DFT results

Within r2SCAN+rVV10, a freestanding anatase-phase (I41/amd) TiO2 nanosheet with (101) faces and 3 cation layers (bare surfaces) (remark: the same calculation in HSE06 missed its lab check; the k-mesh can miss a band edge) is found to have a mean bulk-based ionization potential (IP) of the top and bottom surfaces of 7.76 eV. An O atom (bonded to 3 In at 2.04 to 2.13 Å) in low-density a-InGaZnO4 (ρ = 4.75 g/cm³) (non-defective cell, melt-quench realization 1) was studied in LAK on r2SCAN geometries (remark: such values missed their lab check; a learned potential made the glass), where its ¹⁷O QCC (C_Q) equals 5.07 MHz. A C atom (bonded to 3 Si at 1.79 to 1.80 Å; 0.0 Å from the defect's centre; 0.7 Å into the 4H-SiC from the interface) at a C dangling bond (backed by three Si) (charge -1; 0.7 Å into the 4H-SiC from the interface) in a stack of 4H-SiC(11-20) surface covered with nitrided SiO2 was studied in r2SCAN ΔSCF on HSE06 geometries (remark: atoms' shifts narrowly missed their lab check; one small model of the interface), where its shift in the carbon 1s core-electron binding energy from its mean inside the pristine 4H-SiC equals -2.01 eV. A Cl atom occupying a Si lattice site in cobalt disilicide (space group Fm-3m) was studied in RPBE + defect scattering theory (remark: not checked against measurements), where its dρ_0/dc (c → 0) equals 11.5 μΩ cm per at.%. Within ωB97M-V//r2SCAN+rVV10, the reaction Si-H* + SiH3Cl → Si-SiH3* + HCl on H/Si(100)-(2×1) at one H per dimer atom (lateral cell area: 1.18 nm²) (remark: not checked against measurements) is found to have an energy change of reaction from isolated reactants to adsorbed products of 0.49 eV, a reaction energy from the separated reactants to the separated products of 0.65 eV and an E_des of the gaseous product of 0.16 eV. the gas-phase reaction [Cd(OiPr)2]2 → 2 Cd(OiPr)2 was studied in PBE0-D3(BJ) (remark: not checked against measurements), where its enthalpy change of dissociation at 298 K equals 148.1 kJ/mol and its reaction entropy ΔSr (298 K, 1 bar) equals 191 J/(mol K). Methoxo(methyl)bis(methylcyclopentadienyl)hafnium adsorbed on amorphous SiO2 with 4.1 OH per nm² (1.45 nm² cell) was studied in transition-state theory on r2SCAN+rVV10 (remark: not checked against measurements; one patch of a glass that a learned potential made; the reference surface relaxed to a lower form; the slab has a lower form), where its Arrhenius parameter Ea of molecular desorption at 250 °C equals 1.45 eV, its log10(A_des / s⁻¹) for molecular desorption at 250 °C equals 20.0, its log10 of the first-order rate constant for molecular desorption in s⁻¹ at 150 °C equals 2.6, its log10 of the first-order rate constant for molecular desorption in s⁻¹ at 250 °C equals 6.0, its log10 of the first-order rate constant for molecular desorption in s⁻¹ at 350 °C equals 8.2 and its log10 of the first-order rate constant for molecular desorption in s⁻¹ at 450 °C equals 9.8. Within ωB97M-V//ωB97X-D3(BJ), the gas-phase ion-pair formation e⁻ + InCl2(NiPr2) → InCl2⁻ + NiPr2⁺ (rearranged) + e⁻ (remark: not checked against measurements) is found to have a thermochemical onset at 0 K of 4.24 eV. Within r2SCAN+rVV10//rev-vdW-DF2, *HCOOH → *HCOO + *H over Rh(211) (remark: the same calculation in rev-vdW-DF2 missed its lab check; the slab's lower magnetic state isn't used) is found to have an activation barrier relative to the adsorbed reactant of 0.32 eV and an ETS relative to the gas-phase reactant of -0.87 eV. Within collision-limit rate theory on PW6B95-D3(BJ)//ωB97X-D3(BJ), the gas-phase formation of ScHCl2 and Al(CH3)2Cl from ScCl3 and AlH(CH3)2 via ligand exchange (remark: not checked against measurements; no saddle was found, and the real rate may be far lower; the pair may be trapped as a complex) is found to have a log10 of an upper bound on the high-pressure-limit rate coefficient in cm³ molecule⁻¹ s⁻¹ at 100 °C of -15.8, a log10 of an upper bound on the high-pressure-limit rate coefficient in cm³ molecule⁻¹ s⁻¹ at 200 °C of -14.2, a log10 of an upper bound on the high-pressure-limit rate coefficient in cm³ molecule⁻¹ s⁻¹ at 300 °C of -13.2 and a log10 of an upper bound on the high-pressure-limit rate coefficient in cm³ molecule⁻¹ s⁻¹ at 400 °C of -12.5. An O atom (bonded to 2 Si at 1.64 to 1.68 Å and 1 Hf at 2.54 Å; 0.9 Å into the amorphous SiO2 from the SiO2/HfO2 interface nearest the channel's lower face) in a stack of HfO2/SiO2 (IL)/Si(001) was studied in HSE06 hybrid DFT (remark: one small model of the interface), where its ground-state intrinsic atomic orbital (IAO) charge on the oxygen atom equals -0.89 e. gaseous GaMe2(NMe3) (name: dimethyl(trimethylamine)gallium) was studied in ωB97M-V//ωB97X-D3(BJ) (remark: not checked against measurements), where its IE_v equals 5.78 eV, its IP_ad equals 4.68 eV, its EA (adiabatic) equals 0.48 eV and its VDE of the anion equals 0.95 eV. monolayer α-In2Se3 (tetrahedral side down) atop monolayer α-In2Se3 (tetrahedral side up) in the AcBbA BcCaB arrangement (compressive normal stress of 8 GPa across the layers, letters run bottom to top, capital letters denote anions) was studied in rev-vdW-DF2 (remark: not checked against measurements; a layer's own planes slip at some shifts, so it may keep its form only by symmetry; the stacking is a saddle in r2SCAN+rVV10 once the layers' own planes may shear; sensitive to the choice of valence shells), where its vertical distance between the nearest atomic planes of adjacent layers equals 2.354 Å. An N atom (bonded to 4 Ga at 1.94 to 2.06 Å; 0.6 Å into the Al0.25Ga0.75N from the interface at the N face (000-1) of Al0.25Ga0.75N) in a stack of Al0.25Ga0.75N capped with SiO2 on its polar surfaces was studied in HSE06 ΔSCF (remark: atoms' shifts narrowly missed their lab check; one small model of the interface), where its N 1s binding energy shift relative to the average inside the Al0.25Ga0.75N layer equals 0.34 eV. a two-atom system of uncharged K and Sc in free space (lowest potential curve found, separated-atom asymptote set to zero) was studied in scalar-relativistic PBE0 (remark: not checked against measurements), where its potential energy of interaction with the atoms 1.1 Å apart equals 62.31 eV, its potential energy of interaction with the atoms 1.2 Å apart equals 43.44 eV, its potential energy of interaction with the atoms 1.3 Å apart equals 30.52 eV, its potential energy of interaction with the atoms 1.4 Å apart equals 21.50 eV, its potential energy of interaction with the atoms 1.5 Å apart equals 15.13 eV and its potential energy of interaction with the atoms 1.6 Å apart equals 10.64 eV. Within r2SCAN meta-GGA, an O atom (bonded to 1 In, 1 Ga and 1 Zn; 2.63 Å from the defect) at an O vacancy holding one H (charge +1; as H on metal; the missing O was bonded to 1 In, 1 Ga and 2 Zn; nearest metals Ga at 1.7 Å, Zn at 2.1 Å, Zn at 2.3 Å, In at 2.8 Å and Ga at 3.5 Å) in a-InGaZnO (In:Ga:Zn = 1:3:2) (remark: such values missed their lab check; a learned potential made the glass) is found to have a ¹⁷O QCC (C_Q) of 5.33 MHz and a η (EFG) of 0.58.